Simulation summary

We ran r2SCAN+rVV10 on F-adsorbed W(100) (θ = 2.5 F/nm², initially adsorbate-free surface) (0.80 nm² supercell) (remark: from a provisional projection; r2SCAN+rVV10's magnetism here may be an artefact) and found that its ⟨ICOHP⟩ of intact W–W back bonds, before modification, surface W sites taking up 1 added F is -2.53 eV and its ICOHP_avg,after of retained W–W back bonds for surface W coordinated by 1 added F is -2.32 eV.